r²SCAN predicts that Cu2Ni7 (P-31m) has a density of states within about 0.2 eV of the Fermi energy of 1.074 states/eV per atom, a spin polarization near the Fermi level of -69.80 %, a shear modulus (VRH average) of 89.63 GPa, an aggregate Young's modulus Y (VRH) of 234.6 GPa, a c11 of 352.0 GPa and a c12 of 138.6 GPa.

r²SCAN predicts that Nb6FeBi2 (P-62m) (-3% biaxial strain in the (11-20) plane) has a density of states within about 0.2 eV of the Fermi energy of 0.699 states/eV per atom, a strain-induced change in total energy of 20.25 meV per atom and an average in-plane stress (σxx + σyy)/2 (tensile > 0) of -6.089 GPa.